Crystal, Space group, Case, Functional, Result
AmOCl, "P4/nmm, tetragonal", uniaxially strained by +0.75% along [110], DFT (PBEsol), largest local magnetic moment (spin contribution) 5.337 μ_B; strain energy 0.153 meV atom⁻¹; axial stress under uniaxial loading (tensile positive) 0.743 GPa
Cr2TiTa2C5, "R3m, rhombohedral", -, DFT (r2SCAN), magnetization M 0.46 μ_B/atom